DFT results

LAK on r2SCAN geometries gives a Ga atom (with a share of the trapped electrons; neighbours O at 1.86, 1.87 and 1.99 Å; nearest metal Zn at 2.44 Å; 2.39 Å from the defect) at interstitial H (charge -1; as a hydroxyl; nearest metals Ga at 2.4 Å, Zn at 2.5 Å, Zn at 2.5 Å, Zn at 2.7 Å and Zn at 2.7 Å) in non-crystalline Ga-Zn oxide of metal composition Ga:Zn = 1:2 (remark: such values missed their lab check; a learned potential made the glass; metals trap two of the electrons, and in HSE06 such forms are almost never as stable as charge +1; includes a lasting rearrangement of the glass) a gallium-71 quadrupolar coupling C_Q of -27.6 MHz and an EFG tensor asymmetry of 0.66.
DFT-HSE06 predicts that the point defect Ga_P in zinc-blende GaP (charge 0, spin 1, about C3v symmetry, nucleus: P with 4 Ga at 2.36 Å, 7.72 Å from the atom with the most spin, mean of 6 alike) (remark: the ground state is unsure; the isotropic part lacks core polarization) has a smallest-magnitude principal value of the ³¹P hyperfine tensor of 5.01 MHz, an intermediate-magnitude principal value of the ³¹P hyperfine tensor of 5.19 MHz and a ³¹P A-tensor principal component of greatest magnitude of 15.5 MHz.
rev-vdW-DF2 predicts that (CH₃)₂NNH₂ on EtCp-precovered Rh(111) (1.9 EtCp/nm²) (periodic surface cell of 1.57 square nanometres) has a shortest N-Rh distance (adsorbate N, surface Rh) of 2.14 angstrom, a r_max(C–N), adsorbate-internal bonds of 1.48 angstrom and a N-N bond length of the adsorbed species of 1.48 angstrom.
rev-vdW-DF2 predicts that solid La(C5Me5)2(C5HMe4) (C5HMe4 has SMILES Cc1c(C)c(C)[cH-]c1C) (hypothetical molecular crystal isostructural with its dysprosium counterpart, space group P1̄, 4 formula units per primitive cell) has a mass per unit volume of 1.404 g/cm3.
PBE0-D3(BJ)/SMD//B3LYP-D4 gives NH₃-assisted hydrolysis of the Si–Ge bond in the SiGe cluster model SiH(GeH₃)(OH)-GeH₃ in aqueous solution (associative pathway, 3 additional explicit waters, etchant concentration 1 mol/L) (remark: this method missed its lab check; ωB97M-V's barriers for Ge and SiGe are far above those from measured etch rates) a Gibbs energy of activation at 25 °C taken as the largest increase from the reactants or any preceding minimum of 45.3 kJ/mol and a log10(k_Eyring/s⁻¹) per bond at 25 °C with 1 mol/L etchant of 4.9.
HISS gives an O vacancy with added S near the interface of amorphous SiO2 on amorphous InGaZnO4 (6.4 Å into the amorphous InGaZnO4 from interface 1) (remark: one site in one model; a nearby site is lower; a lower state of another sort isn't counted; a lower structure may be missing; the passivant doesn't stay bonded at the defect; includes a wider rearrangement of the stack; an unsure charge correction; not checked against measurements) a binding energy with respect to atomic S (positive = exothermic binding) at E_F = E_V of amorphous InGaZnO₄ of 12.99 eV and a binding energy E_b referenced to an isolated S atom, positive for a bound state, for the Fermi level at the middle of the amorphous InGaZnO₄ band gap of 5.88 eV.
HSE06 on r2SCAN+rVV10 geometries predicts that La-doped m-HfO₂ (P21/c), 12.5 cat% La, with 3.12% compensating O vacancies (ε_xx = ε_yy = +2% referred to the polar phase's (001) plane, this phase's own lowest-energy orientation, one SQS realization, Hf₂₈La₄O₆₂) (remark: not checked against measurements) has a theoretical energy band gap (counting any defect levels) of 5.3 eV.
DFT-r2SCAN predicts that a Ge dangling bond (backed by three O) with P in place of the Ge near the interface of GeO2 on Ge(001) (in the amorphous GeO₂, 3.6 Å away from interface 2) (remark: one site in one model; one charge is only metastable; the same calculation in HSE06 missed its lab check) has a defect level (+1/0) above E_V of germanium of -0.91 eV.
r2SCAN on HSE06 geometries gives Al on Hf's site next to a vacancy of O in HfO2 (space group Pca21) (charge +2, spin 1/2, on the O site with 4 Hf at a mean 2.18 Å, about C1 symmetry, nucleus: Hf with 7 O at 2.01 to 2.32 Å, 2.32 Å from the atom with the most spin) (remark: the electron may be partly the host's own; the isotropic part lacks core polarization) an isotropic hyperfine coupling constant of ¹⁷⁷Hf of -6.81 MHz and a ¹⁷⁷Hf dipolar HFC A_dip (A∥ = A_iso + 2A_dip) of 0.31 MHz.
HSE06 on r2SCAN geometries gives an O atom (bonded to 1 In, 1 Ga and 2 Zn; 2.22 Å from the defect) at an O vacancy (charge +2; the missing O was bonded to 1 In and 2 Ga; nearest metals Ga at 1.9 Å, Ga at 2.1 Å, In at 2.1 Å, In at 3.3 Å and Ga at 3.5 Å) in amorphous mixed oxide of indium, gallium and zinc in the atomic proportions 3:2:1 (remark: such values missed their lab check; a learned potential made the glass; includes a lasting rearrangement of the glass) a NQCC C_Q for ¹⁷O of 3.60 MHz.
ωB97M-V//ωB97X-D3(BJ) gives the vapor-phase conversion of ScCl₃ to Sc(CH₃C(O)O)Cl₂ by protonolysis with CH₃C(O)OH (byproduct HCl) (remark: this method missed its lab check on activation energies; the saddle lies below the separated products) a ΔH‡ (298 K, singlet path, vs. separated reactants) of -80.4 kJ/mol.
r2SCAN on r2SCAN+rVV10 geometries gives a surface Al atom (bonded to 4 O, and to C of the adsorbate; 1.6 Å below the adsorbate-free surface's top heavy atom) beside adsorbed MgCp2 (with a ligand detached from its metal) on amorphous Al2O3 with 7.2 OH per nm² (coverage 0.90 per nm²) (remark: one small patch, and a learned potential made the glass; the surface is metastable, as it has a lower form; partly dissociated, with a bond stretched by over 18%; a bond of the surface opens) a Q_Bader of Al (ground state) of 2.47 e and a QTAIM charge of Al in the presence of the core hole, including the hole's charge of 2.72 e.
DFT-r2SCAN predicts that a Ga atom (bonded to 4 O and 1 H; to 4 O without the defect; 1.86 Å from the defect) at an O vacancy holding one H (charge +1; as H on metal; the missing O was bonded to 2 Ga and 1 Zn; nearest metals Ga at 1.8 Å, Ga at 1.9 Å, Zn at 2.6 Å, Zn at 2.9 Å and Ga at 3.3 Å) in non-crystalline Ga-Zn oxide of metal composition Ga:Zn = 1:1 (remark: not checked against measurements; a learned potential made the glass; without the cell's charged background, about 0.2 eV higher per unit of positive charge; with the core hole its sign may differ) has an initial-state Ga 1s core-level shift (CLS) from the mean Ga binding energy in the defect-free film of 0.44 eV and a Ga 1s binding energy shift in the initial-state approximation, relative to the same atom without the defect of 0.31 eV.
DFT-r2SCAN predicts that substitutional Cu (for Al) at the Al₃Sc(111)/Si-terminated cubic SiC(111) (3C) coincidence interface (substituting for Al 1.3 Å from the interface plane, one solute atom per 1.16 nm², matched at 4:13 surface cells, rotated by 13.9°, SiC strained by 4.1% and 4.1%) (remark: not checked against measurements; an idealized interface, with no sites tried inside the SiC) has an E_seg relative to a substitutional site in bulk Al₃Sc (negative if bound) of 0.00 eV.
r2SCAN ΔSCF on r2SCAN+rVV10 geometries gives a Si atom (in C4H12NSi; bonded to 2 H and N, and to O of the surface) of the adsorbed product of the step O-H* + SiH2(NEt2)2 → O-SiH2(NEt2)* + HNEt2 on (OH + H)/Ge(100)-(2×1) (one pair per dimer, all OH on one side of the row) (adsorbed at a surface density of 0.78 × 10¹⁴ per cm²) (remark: its lab check passed, but had no case like this; the product may have lower forms) an E_B(Si 2p3/2) (adsorbate-free surface E_vac = 0, calibrated to one experimental line) of 105.87 eV.
DD-r2SCAN gives Zr_Si–Liᵢ in α-quartz SiO₂ (space group P3₂21) (total spin moment of 1 μB in the 0 charge state and 0 μB in the -1 charge state) (remark: a lower electronic state was found; such values missed their lab check) a relaxation energy in charge state 0, from the equilibrium geometry of charge state -1 of 4.10 eV and a relaxation energy in charge state -1, from the equilibrium geometry of charge state 0 of 2.52 eV.
HSE06 on r2SCAN geometries gives a Zn atom (neighbours O at 1.96, 1.97, 2.04 and 2.05 Å; nearest metal In at 3.13 Å; 5.34 Å from the defect) at an O vacancy holding one H (charge 0; as H on metal; the missing O was bonded to 2 In and 1 Ga; nearest metals In at 1.7 Å, In at 2.1 Å, Ga at 2.9 Å, Zn at 3.0 Å and Ga at 3.1 Å) in amorphous InGaZnO4 of low density (5.53 g/cm³) (remark: not checked against measurements; a learned potential made the glass; it may ionize in a larger cell; the isotropic part lacks core polarization; this form is never the stable one in HSE06) an a_iso(⁶⁷Zn) of 14.8 MHz, a ⁶⁷Zn hyperfine coupling A_xx (smallest-magnitude principal value) of 14.0 MHz, a ⁶⁷Zn hyperfine principal value (intermediate in magnitude) of 14.2 MHz and a principal ⁶⁷Zn HFCC (largest in magnitude) of 16.2 MHz.
ωB97M-V//ωB97X-D3(BJ) gives Ir(OH)₂F₄ + H₂O → Ir(OH)₃F₃ + HF (gas-phase protonolysis) (remark: this method missed its lab check on transition metals' reaction enthalpies; strong spin-orbit coupling is left out) a H(products) − H(reactants) at 298 K of -22.9 kJ/mol, a Gibbs free energy of reaction at 100 °C and 1 bar of -14.3 kJ/mol, a Gibbs free energy of reaction at 200 °C and 1 bar of -12.0 kJ/mol, a Gibbs free energy of reaction at 300 °C and 1 bar of -9.9 kJ/mol and a Gibbs free energy of reaction at 400 °C and 1 bar of -7.8 kJ/mol.
DFT-r2SCAN gives a Ga atom (neighbours O at 1.88, 1.91 and 1.91 Å; nearest metal Ga at 3.00 Å; 3.88 Å from the defect) with the most spin in its sphere at an O vacancy holding one H (charge 0; as H on metal; the missing O was bonded to 3 Ga; nearest metals Ga at 1.9 Å, Ga at 2.1 Å, Ga at 2.1 Å, Ga at 3.1 Å and Ga at 3.6 Å) in a-Ga₂O₃ (remark: a learned potential made the glass; this form is never the stable one in HSE06) a s-orbital spin population in the atom's PAW sphere of 0.210 electrons, an atomic p spin population (PAW sphere) of 0.095 electrons and a n_d↑ − n_d↓ in the atom's PAW sphere of 0.003 electrons.
RPBE predicts that Ta at the Ru(0001)/N-terminated WC-type TaN(0001) coincidence interface (1 solute per 1.01 nm², 16:13 surface unit cell match, twist angle 13.9°, TaN strain 2.2% and 2.2%) (remark: the same calculation in r2SCAN missed its lab check; an idealized interface, with no sites tried inside the TaN; the fracture surfaces are metastable) has a Rice-Wang ΔW_sep per solute, solute retained on the cleaved TaN surface (< 0 embrittling) of 0.56 eV.
optB88-vdW//rev-vdW-DF2 gives CH₂CH₂I on the (0001) surface of ruthenium precovered with 9.8 oxygen atoms per nm² (periodic surface cell of 1.02 square nanometres) (remark: the same calculation in rev-vdW-DF2 missed its lab check on clean surfaces) an energy of formation from CH₄(g), HI(g) and H₂(g) of 0.86 eV.
PBEsol on HSE06 geometries predicts that the point defect Sn_As in zinc-blende GaAs (charge 0, spin 1/2, about C1 symmetry, nucleus: As with 4 Ga at 2.44 to 2.46 Å, 4.06 Å from the atom with the most spin) (remark: probably depends on the cell's size; sensitive to the k-mesh) has a ⁷⁵As nuclear quadrupole coupling constant of 11.4 MHz and a net spin within the atom's Voronoi cell of 0.037 electrons.
ωB97M-V/C-PCM//B3LYP-D4 gives aqueous In-Sb scission with HBr as the etching species (In(OH)₂(H₂O)-SbH₂ cluster for InSb) (extra explicit H2O: 3, etchant: 1 mol/L, preassociated, pathway: metal binds incoming ligand first) (remark: this method missed its lab check; includes the metal's uptake of water; the metal may hold too few waters) a Gibbs energy change ΔG for forming the prereaction complex from the separated reactants at 25 °C of -72.7 kJ/mol, a Gibbs free energy at 25 °C of intermediate Int1 (after the metal binds a new ligand other than water, before bond cleavage) referenced to the infinitely separated reactants of -91.4 kJ/mol, a TS2 free energy referenced to the free reactants (H-transfer step, T = 25 °C) of 61.5 kJ/mol, a ΔG(IM2) relative to isolated reactants (bond unbroken, new metal-bound group other than H₂O, T = 25 °C) of -14.0 kJ/mol, a Gibbs free energy of TS3 (In-Sb bond cleavage) relative to the separated reactants at 25 °C of 6.8 kJ/mol and a free energy of the product complex with respect to the isolated reactants at 25 °C of -21.3 kJ/mol.
rev-vdW-DF2 on r2SCAN+rVV10 geometries predicts that one F atom on a free-standing h-BN sheet, one layer thick, with a 21.8° tilt boundary of pentagonal and heptagonal rings containing N–N bonds (the defect, once relaxed, is different on its two sides, one of which is termed upper) (remark: r2SCAN+rVV10 missed the one such barrier measured; bonds of the sheet break open; partly strain, at r2SCAN+rVV10's lattice constant) has a relative energy ΔE at the permeation TS (vs. free atom) of 0.91 eV, an energy relative to ½ F₂ at the transition state for passing through of 2.09 eV and a penetration TS energy referenced to an adatom on the defect-free sheet of 3.00 eV.
DFT-HSE06 predicts that As_N–P_N in wurtzite GaN (space group P6₃mc) (lowest-energy configuration for each charge state) (remark: not checked against measurements) has a (+1/0) charge transition level above the VBM at -1.5% hydrostatic volume change of 1.154 eV, a (+1/0) charge transition level above the VBM at +1.5% hydrostatic volume change of 1.111 eV, an ε(+1/0) − E_VBM at -2% biaxial (001) strain of 1.250 eV, an ε(+1/0) − E_VBM at +2% biaxial (001) strain of 0.902 eV, a (+1/0) charge transition level above the VBM at -1% strain under uniaxial stress along [100], most favorable defect orientation of 1.195 eV and a (+1/0) charge transition level above the VBM at +1% strain under uniaxial stress along [100], most favorable defect orientation of 1.118 eV.
HSE06 (partly with r2SCAN force constants) + T-matrix and Boltzmann transport gives interstitial Co in diamond cubic Si (space group Fd-3m) (charge +1, 2 unpaired electrons, no free-carrier scattering) (remark: the same calculation in r2SCAN missed its lab check on dopants that give free carriers; leaves out scattering by the defect's spin or reorientation) a concentration of defects at which the phonon thermal conductivity at 300 K falls by 10% of 6.7e+18 per cm³ and a concentration of defects at which the phonon thermal conductivity at 300 K falls by 50% of 1.3e+20 per cm³.
ωB97M-V//ωB97X-D3(BJ) predicts that Rh(NH₂)F₅ + NH₃ → Rh(NH₂)₂F₄ + HF (gas-phase protonolysis) (remark: this method missed its lab check on activation energies; spin-contaminated) has an enthalpy of activation at 298 K (doublet pathway, from separated reactants) of -25.2 kJ/mol.
DFT-r2SCAN gives Al_Si–Mg_Si in 4H-SiC (space group P6₃mc) (lowest-energy configuration for each charge state) (remark: the spin is unsure; not checked against measurements) a relaxation volume in charge state 0 of 10.9 Å^3, a formation energy sensitivity to equibiaxial tensile strain in the (001) plane for the defect with charge 0, ∂E_form/∂ε of -289 meV/%, a dE_f/dε for uniaxial stress ∥ [100] (ε > 0 in tension, q = 0, min. over orientations) of -118 meV/% and a highest slope of formation energy vs. tensile strain among defect orientations, uniaxial stress along [100], charge 0 of -110 meV/%.
DFT-r2SCAN gives a Ga atom (bonded to 4 O; 2.98 Å from the defect) at interstitial H (charge -1; as H on metal; nearest metals In at 1.7 Å, In at 2.3 Å, Ga at 3.0 Å, In at 3.1 Å and Ga at 3.1 Å) in non-crystalline In-Ga oxide of metal composition In:Ga = 1:2 (remark: not checked against measurements; a learned potential made the glass; usually not the lowest form at this charge; without the cell's charged background, about 0.2 eV higher per unit of positive charge; with the core hole its sign may differ) an initial-state Ga 1s core-level shift (CLS) from the mean Ga binding energy in the defect-free film of 0.59 eV and a Ga 1s binding energy shift in the initial-state approximation, relative to the same atom without the defect of 0.08 eV.
LAK on r2SCAN geometries gives lithium-doped ZnTe (F-43m) with a dopant concentration of 5.6×10²⁰ atoms/cm³ (3.12% of the zinc replaced) (periodic dopant array, charge state q = 0, cell fixed to the undoped r2SCAN+rVV10 lattice, no SOC) (remark: not checked against measurements) a height of the L valley above the bottom of the conduction band in the pure host of 0.255 eV and a doping-induced shift of the L valley relative to the conduction band edge of -0.001 eV.
LAK on r2SCAN geometries predicts that a Ga atom (bonded to 4 O at 1.82 to 1.93 Å) in non-crystalline In-Ga oxide of metal composition In:Ga = 1:5 (pristine structure from quench run 5) (remark: such values missed their lab check; a learned potential made the glass) has a gallium-71 quadrupolar coupling C_Q of -18.8 MHz.
DFT-r2SCAN gives an O atom (bonded to 1 Ga and 3 Zn; 3.95 Å from the defect) at interstitial H (charge -1; as H on metal; nearest metals Zn at 1.6 Å, Zn at 1.7 Å, Zn at 2.7 Å, Zn at 2.9 Å and Zn at 3.0 Å) in amorphous Ga-Zn oxide (Ga:Zn = 1:5) (remark: such values missed their lab check; a learned potential made the glass; usually not the lowest form at this charge; includes a lasting rearrangement of the glass) a NQCC C_Q for ¹⁷O of -3.32 MHz and an EFG tensor asymmetry of 0.36.